First-principles data

## K2 S4 Ta1 Ti1 (#194)
r2SCAN results
remark: the magnetic order is undecided
magnetic moment: 0.0 μ_B/atom